Calculated properties

Q: What does DFT-r2SCAN give for a (01-12)-oriented surface of Li6Si (R-3m, rhombohedral)?
A: The surface energy per unit area is 0.6 J/m2.

Task: estimate the DFT-r2SCAN result for a (111)-oriented surface of Ba24MoO36Zr5 (P-3, trigonal).
Answer: surface energy per unit area 0.8 J/m2

Q: What does the study of adsorption in BEEF-vdW (on RPBE's structures) give for a (102)-oriented surface of Cu6Sn5 (C2/c, monoclinic)?
A: The BEEF-vdW ensemble uncertainty in the H adsorption energy is 0.08 eV.

Task: estimate the the study of a defect (r²SCAN, against HSE06's band edges) result for aluminum substituting for silicon (Al_{Si}) in ordered Mg0.5Hg0.5SiAs2 (I-4, tetragonal).
Answer: defect formation enthalpy at mid-gap EF under the growth conditions most favourable to the defect 0.37 eV and mid-gap defect formation energy minimised over sites and allowed chemical potentials 0.34 eV